{"formula": "Ge(001)-(2×1) with no spectator adsorbates around the reaction site", "case": "reaction Ga(C2H5)2* → GaC2H5* + H* + C2H4(g) (β-hydride elimination; the group's β H atom goes to a surface Ge atom that is three or more bonds from its site) at the two atoms of one dimer (Ge-Ga(C2H5)2 and Ge-H), 2.56 nm² cell", "xc": "HSE06-D3(BJ)//r2SCAN+rVV10", "remark": "not checked against measurements; the surface rearranged as it relaxed", "E_rxn to fully separated products [eV]": 0.79, "reaction energy ΔE before by-product desorption, products adsorbed [eV]": 0.34, "E_des of the gaseous product [eV]": 0.44}
{"formula": "4H-silicon carbide", "sg": "#186", "case": "S atom occupying a Si lattice site, 4H polytype, charge -1, spin 1/2, on the quasi-cubic site of Si, about Cs symmetry, nucleus: C with 4 Si at 1.88 to 1.89 Å, 2.96 Å from the atom with the most spin, mean of 2 alike", "xc": "PBEsol on HSE06 geometries", "carbon-13 contact hyperfine coupling [MHz]": 20.3, "anisotropic ¹³C HFC A_aniso (A∥ = A_iso + 2A_aniso) [MHz]": 0.29, "integrated spin magnetization in the atom's Voronoi volume [electrons]": 0.012}
{"formula": "gas-phase ligand exchange between W(CH3)3Cl3 and Al(CH3)3 to form W(CH3)4Cl2 and Al(CH3)2Cl", "xc": "PW6B95-D3(BJ)//ωB97X-D3(BJ)", "remark": "not checked against measurements", "ΔH‡ (298 K, singlet path, vs. separated reactants) [kJ mol⁻¹]": -43.2}
{"formula": "amorphous InZnO_x (In/Zn = 1/2)", "case": "In atom (neighbours O at 2.05, 2.05, 2.14, 2.19 and 2.35 Å; nearest metal Zn at 2.84 Å; 4.97 Å from the defect) at an O vacancy with one H 3.9 Å away (charge 0; as H on metal; the missing O was bonded to 1 In and 3 Zn; the metals nearest to the vacant site are In at 1.9 Å, Zn at 1.9 Å, In at 2.4 Å, In at 2.6 Å and Zn at 3.2 Å)", "xc": "HSE06 on r2SCAN geometries", "remark": "a learned potential made the glass; it may ionize in a larger cell; this form is never the stable one in HSE06", "atomic s spin population ρs in the PAW sphere [electrons]": 0.001, "p contribution to the atom's net spin in its projector augmented-wave (PAW) sphere [electrons]": 0.001, "on-site d spin population (PAW sphere) [electrons]": 0.000}
{"formula": "a bilayer of WSSe (S-W-Se from the bottom) on WSSe (Se-W-S from the bottom) in AbA BcB stacking", "case": "at +2% biaxial strain, sites lettered from the bottom, anions in capitals", "xc": "rev-vdW-DF2", "remark": "not checked against measurements", "valence-band maximum (VBM) vs. vacuum above the slab [eV]": -4.695, "vacuum-aligned CBM (top-side vacuum reference) [eV]": -3.939}
{"formula": "an O dangling bond (backed by one Al) with added H near the interface of amorphous Al2O3 on monolayer WSe2", "case": "1.0 Å into the amorphous Al2O3 from interface 2", "xc": "HISS", "remark": "one site in one model; a nearby site is lower; a lower state of another sort isn't counted; includes a wider rearrangement of the stack; the defect moves or rebonds away from this site; a lower structure may be missing; not checked against measurements", "ΔE_pass vs. H2 molecules, Fermi level at the monolayer WSe2 midgap (exothermic < 0) [eV]": -1.77}
{"formula": "amorphous Co20Si80", "case": "melt-quenched, begun with parallel moments", "xc": "r2SCAN on PBEsol geometries", "remark": "not fully relaxed; this functional tends to overestimate metals' moments; a learned potential made the glass", "average atomic moment magnitude [Bohr magnetons]": 0.00, "largest atomic moment (magnitude) [Bohr magnetons]": 0.37}
{"formula": "diamond cubic Si", "sg": "Fd-3m", "case": "interstitial Co, charge +1, 2 unpaired electrons, no free-carrier scattering, 1e20 defects/cm³, 300 K, relaxation-time approximation", "xc": "r2SCAN + T-matrix and Boltzmann transport", "remark": "this method missed its lab check on dopants that give free carriers; leaves out scattering by the defect's spin or reorientation", "phonon frequency at 50% cumulative lattice thermal conductivity [THz]": 1.7, "phonon mean free path at 50% cumulative thermal conductivity [nm]": 1200}
{"formula": "cassiterite (tin dioxide)", "case": "Pd atom occupying a Sn lattice site, charge +1, spin 1/2, about C2v symmetry, nucleus: Sn with 6 O at 2.02 to 2.27 Å, 2.27 Å from the atom with the most spin, mean of 2 alike", "xc": "r2SCAN on HSE06 geometries", "integrated spin magnetization in the atom's Voronoi volume [electrons]": -0.004}
{"formula": "ordered Mg0.125Zn0.875Se", "sg": "#216", "case": "Sn atom occupying a Se lattice site, an ordered alloy, on the 16e site with 4 Zn neighbours at a mean 2.47 Å", "xc": "DFT-r2SCAN", "nearest-neighbor Sn-Se distance (charge state +4) [Å]": 2.76, "magnitude of the Sn displacement from its lattice site for defect charge +4 [Å]": 1.72, "nearest-neighbor Sn-Zn distance (charge state -1) [Å]": 2.49, "magnitude of the Sn displacement from its lattice site for defect charge -1 [Å]": 0.05, "nearest-neighbor Sn-Zn distance (charge state -2) [Å]": 2.46, "magnitude of the Sn displacement from its lattice site for defect charge -2 [Å]": 0.04}
{"formula": "β-Ga2O3", "sg": "C2/m", "case": "Ca on Ga's site next to Hf on Ga's site, in its lowest form at each charge", "xc": "DD-r2SCAN", "remark": "the supercell may bias an open shell's anisotropy; not checked against measurements", "dE_f/dε_∥ ((001) biaxial strain, tension positive, charge state +1, EF = E_VBM) [meV/%]": -367, "dE^f/dε under [100] uniaxial tension, charge state +1, EF = EV [meV/%]": -81}
{"formula": "C substituting for O, with H added, near the a-HfO2/a-InGa3Zn2O8 interface", "case": "1.9 Å into the amorphous InGa3Zn2O8 from interface 1", "xc": "TASK", "remark": "one site in one model; one charge is only metastable; the glass itself may hold the carrier; the passivant doesn't stay bonded at the defect; includes a wider rearrangement of the stack; a lower state of another sort isn't counted; its depth differs with its charge; the same calculation in HSE06 missed its lab check", "trap energy ET − EV for the +3/+2 transition, with respect to the a-InGa3Zn2O8 valence band [eV]": 3.30}
{"formula": "amorphous multicomponent oxide with In, Ga and Zn cations in a mole ratio of 2:3:1", "case": "H atom (neighbours Ga at 1.61 Å (which has 3 O), In at 2.32 Å (5 O); nearest O at 2.54 and 2.80 Å) at an O vacancy holding two H (charge 0; as two H on metals; the missing O was bonded to 1 In and 2 Ga; nearest metals Ga at 1.8 Å, In at 2.2 Å, Ga at 2.4 Å, Ga at 3.4 Å and Ga at 3.8 Å)", "xc": "DFT-r2SCAN", "remark": "such values missed their lab check, which had only other elements; a learned potential made the glass", "C_Q (e²qQ/h) of ²H [MHz]": 0.070, "electric field gradient asymmetry parameter": 0.25}
{"formula": "clean (110) surface of tungsten", "case": "one impact of a neutral 50 eV Ar atom, incident at 55° from the normal, on a line that passes 1.28 Å from W at the top and 1.59 Å from W at the top, slab at 0 K, depths below the host's highest atom, negative above it", "xc": "r2SCAN molecular dynamics", "remark": "one trajectory, not a mean", "kinetic energy of the substrate at t = 26 fs [eV]": 0.01, "kinetic energy of the substrate at t = 30.4 fs [eV]": 0.16, "kinetic energy of the substrate at t = 33.3 fs [eV]": 0.94, "kinetic energy of the substrate at t = 44.7 fs [eV]": 4.07, "kinetic energy of the substrate at t = 62.7 fs [eV]": 2.66, "kinetic energy of the substrate at t = 84.8 fs [eV]": 1.78}
{"formula": "hydroxyl-covered monoclinic ZrO2(-111) with a bridging OH density of 4.5 × 10¹⁴ cm⁻²", "case": "F atom (in CF; bonded to C) of reacted CF2 (split into CHFO (with OH from the slab, on Zr) and F (on Zr)), coverage 0.75 per nm²", "xc": "r2SCAN ΔSCF on r2SCAN+rVV10 geometries", "remark": "its lab check passed, but had no case like this; other products may be lower; less sure, as electrons probably drifted into a level that the hole pulls down", "F 1s core ionization energy (relative to the vacuum level of the surface with no adsorbate, calibrated using one experimental peak) [eV]": 693.42}
{"formula": "periclase (magnesium oxide)", "case": "defect pair of a N atom occupying an O lattice site and a N atom occupying an O lattice site, charge +3, spin 1/2, about C2v symmetry, nucleus: Mg with 5 O at 1.97 to 2.13 Å and 1 N at 2.17 Å, 2.17 Å from the atom with the most spin, mean of 2 alike", "xc": "PBEsol on HSE06 geometries", "remark": "the isotropic part lacks core polarization", "A_iso(²⁵Mg) [MHz]": -6.96, "anisotropic ²⁵Mg hyperfine coupling constant b (A∥ = a + 2b) [MHz]": -1.05}